## freestanding anatase-phase (I41/amd) TiO2 nanosheet with (101) faces and 4 cation layers, 2×1 cell, 1 × (3 O replaced by 2 N) on each face per 39 Å² cell
one-shot HSE06 on r²SCAN+rVV10 orbitals and geometries results
remark: not checked against measurements; one-shot gaps come out too wide in this compound; the k-mesh can miss a band edge
electron affinity χ (two-surface average): 3.16 eV
calculated bandgap (counting any surface states): 3.67 eV

## free-standing wurtzite (P6_3mc) GaN(0001) slab with 10 cation layers, OH⁻/H⁺ adsorbed on the positive/negative polar surface, 3 of each per 2×2 supercell of area 35 Å²
r²SCAN+rVV10 results
remark: not checked against measurements; sensitive to the arrangement of H; the k-mesh can miss a band edge
bulk-referenced electron affinity (positive polarization face): 3.04 eV

## Pbcn Hf0.5Zr0.5O2 (011) slab in vacuum (8 cation layers), indexed with a = 4.9 Å, b = 5.7 Å, c = 5.2 Å, alternating Hf/Zr layers, coverage of 3 H2O per 38 Å² surface cell on each side
r²SCAN+rVV10 results
remark: not checked against measurements; sensitive to the arrangement of H; the k-mesh can miss a band edge
bulk-referenced EA on the higher-vacuum-level side of the slab: 1.55 eV
Eea relative to the bulk conduction-band edge (face with the lower vacuum energy): 1.30 eV

## slab model of the orthorhombic Pca21 ZrO2 (111) surface (free-standing, 3 cation layers), polar along c, each face carrying 4 H2O per 46 Å² cell, with 1 H⁺ fewer on the positive face and 1 more on the negative face
one-shot HSE06 on r²SCAN+rVV10 orbitals and geometries results
remark: not checked against measurements; some molecules are loosely bound and turn easily; sensitive to the arrangement of H; the k-mesh can miss a band edge
electron affinity of the positive polar surface: 1.32 eV
Eea (negatively polarised face): 0.60 eV

## free-standing θ-Al2O3(-201) slab (C2/m) with 6 cation layers, orientation referred to a 11.8 Å × 2.9 Å × 5.6 Å cell, 2×1 periodic cell, after adsorption of 2 HF per 41 Å² on each face
one-shot HSE06 on r²SCAN+rVV10 orbitals and geometries results
remark: not checked against measurements; sensitive to the arrangement of H; the k-mesh can miss a band edge
Eea relative to the bulk conduction-band edge (mean of both sides): 0.78 eV

## a free-standing (-111) film of 6 cation layers cut from monoclinic (P21/c) HfO2, bare, doped with 2 Sm for Hf and 1 O vacancy per 44 Å² cell, dopants in the second cation layer
one-shot HSE06 on r²SCAN+rVV10 orbitals and geometries results
remark: not checked against measurements; includes a move of the O vacancy to the surface; the k-mesh can miss a band edge; 4f levels left out
electron affinity (EA) at the face closest to the dopants: 1.86 eV
calculated bandgap (counting any surface states): 5.52 eV

## unsupported (001) nanosheet comprising 4 cationic layers of t-HfO2 (P42/nmc), both surfaces with 2 × (2 F in place of one O) per 25 Å² cell each, indexed to a 3.6 Å × 3.6 Å × 5.2 Å cell
HSE06 on r²SCAN+rVV10 geometries results
remark: not checked against measurements; the film left that phase as it relaxed, and what it became depends on the search; the k-mesh can miss a band edge
electron affinity χ (two-surface average): 2.65 eV

## freestanding (111)-oriented cubic fluorite CeO2 (Fm-3m) film 6 cation layers thick, 1×2 cell, bare, 2 Gd and 1 V_O per 102 Å² cell with Gd substituted for Ce, dopants in the middle layers
one-shot HSE06 on r²SCAN+rVV10 orbitals and geometries results
remark: not checked against measurements; one-shot gaps come out too wide in this compound; the k-mesh can miss a band edge; 4f levels left out
electron affinity of the surface with the higher vacuum level: 2.81 eV
electron affinity of the surface with the lower vacuum level: 2.70 eV
calculated bandgap (counting any surface states): 4.36 eV

## free-standing 9-cation-layer film of hexagonal P-3m1 La2O3 with (11-20) faces, indices defined for lattice constants 3.9, 3.9, 6.1 Å, nothing adsorbed
one-shot HSE06 on r²SCAN+rVV10 orbitals and geometries results
remark: not checked against measurements; the k-mesh can miss a band edge
Eea relative to the bulk conduction-band edge (mean of both sides): -0.33 eV

## unsupported (-111) nanosheet comprising 6 cationic layers of m-ZrO2 (P21/c), bare slab, 2 Gd_Zr + 1 V_O per 44 Å² cell, Gd in the 2nd cation layer
r²SCAN+rVV10 results
remark: not checked against measurements; includes a move of the O vacancy to the surface; the k-mesh can miss a band edge; 4f levels left out
electron affinity (EA) at the face closest to the dopants: 2.48 eV
calculated bandgap (counting any surface states): 4.03 eV

## freestanding (111)-oriented cubic fluorite CeO2 (Fm-3m) film 5 cation layers thick, equilibrium in-plane lattice, per-area values based on the as-cut area, adsorbate-free
r²SCAN+rVV10 results
remark: not checked against measurements; the k-mesh can miss a band edge
Eea relative to the bulk conduction-band edge (mean of both sides): 4.56 eV